Task: estimate the r2SCAN meta-GGA result for a pair made of F replacing O and Zr replacing Al in alpha-aluminium oxide (charge -2, atom: Al with 1 F at 1.81 Å and 5 O at 1.97 to 2.10 Å, 1.8 Å from the defect).
Answer: Al Bader charge q (ground state) 2.04 e and Bader charge difference Δq of Al (defective minus pristine crystal) -0.47 e

Task: estimate the r2SCAN on r2SCAN+rVV10 geometries result for an Al atom (bonded to 2 C and Cl, and to F of the surface) of intact adsorbed AlMe2Cl on (0001) surface of AlN with three fluorine atoms for every four outermost aluminum atoms (coverage 1.00 per nm²) (remark: the slab has an unscreened polarization field; at best metastable, as a reacted form is lower; a bond of the surface opens).
Answer: ground-state q$_{Bader}$(Al) 2.37 e, Bader charge on core-ionised Al, counting the hole's positive charge 2.52 e and ΔN$_{Bader}$ of the adsorbate (core-hole state minus ground state, overestimates charge transfer) 0.20